Simulation summary

Within DFT (LDA), CuPt-ordered InSb0.5As0.5 (remark: doubtful: it includes the strain energy of another functional's geometry) is found to have a formation energy of -0.12 eV/atom.
Within optB88-vdW, Ta2NbC3 (tantalum niobium carbide) [C2/m, monoclinic] (remark: doubtful: it includes the strain energy of another functional's geometry) is found to have a formation energy of -0.68 eV/atom.
Ca3GeS [Pnma, orthorhombic] was studied in DFT-PBEsol (remark: doubtful: it includes the strain energy of another functional's geometry), where its formation energy equals -1.26 eV/atom.
Within DFT-PBE, GeSi3C [Cm, monoclinic] (remark: doubtful: it includes the strain energy of another functional's geometry) is found to have a formation energy of 0.28 eV/atom.
Within DFT-PBE, intermetallic Cu3Rh [Pm-3m, cubic] is found to have a formation energy of 0.05 eV/atom.
Within PET-OMat-S (machine-learned potential), a nanosheet of TaWMo2Se8 (tantalum tungsten molybdenum selenide) is found to have a formation energy of -0.69 eV/atom.
ordered Cd0.5Zn0.25Hg0.25S0.25Se0.75 [Pm, monoclinic] was studied in DFT-PBE, where its formation energy equals -0.55 eV/atom.
Within DFT-PBEsol, ScIn3O6 [R3] is found to have a formation energy of -2.14 eV/atom.
Within DFT (LDA), ordered GeSe0.5Te0.5 [Cm, monoclinic] (remark: doubtful: it includes the strain energy of another functional's geometry) is found to have a formation energy of -0.17 eV/atom.
Ni2P2As3F3 [Cm, monoclinic] was studied in rev-vdW-DF2, where its formation energy equals -0.68 eV/atom.
MoNi4 [I4/m] was studied in DFT (LDA), where its formation energy equals -0.12 eV/atom.
Within DFT-PBEsol, Be3ZnS2Se2 [R3m, rhombohedral] is found to have a formation energy of -0.85 eV/atom.